DFT results

1. BaTi6O12 (C2/m): r2SCAN+U magnetic polarization J 0.10 T
2. potassium tetrachloroborate (KBCl4) (P21/m): r2SCAN+rVV10 energy above hull (E_hull) 12 meV atom⁻¹, cohesive energy (E_coh) 3.66 eV per atom, D_calc 2.01 g/cc
3. Pt2Zn (P2/m): r²SCAN Drude plasma frequency 6.17 eV, root mean square (RMS) electron velocity on the Fermi surface 6.74 ×10⁵ m/s, ρ0λ product 9.21 ×10⁻¹⁶ Ω m², smallest principal plasma frequency 5.27 eV, maximum Drude plasma frequency 7.24 eV, ρλ product along the best axis 6.56 ×10⁻¹⁶ Ω m²
4. TaV2O6 (P1): r2SCAN+U EFG Vzz (Ta) 31.6 ×10²¹ V/m², asymmetry parameter of the electric field gradient at Ta 0.55, Ta NQCC (absolute value) 2420 MHz, highest Ta NQR frequency 502 MHz
5. AgAu5Bi (P4/mmm): r²SCAN electronic density of states N(EF) with SO coupling 0.43 per eV per atom
6. Ra2FeNpO6 (I4/mmm): HSE maximum absolute local magnetic moment on Fe (atomic-sphere integration) 3.39 μB, maximum absolute local magnetic moment on Np (atomic-sphere integration) 1.18 μB
7. Ag2AuGa (P4/mmm): r²SCAN volume-normalised absorption cross-section of a small spherical particle in water over 400–700 nm 21 μm²/μm³, volume-normalised absorption cross-section of a small spherical particle in water over 700–1350 nm 2.2 μm²/μm³
8. TbPt2Sn (P63/mmc): r²SCAN average Bader charge of Tb 1.73 e, average Bader charge of Pt -1.18 e, average Bader charge of Sn 0.63 e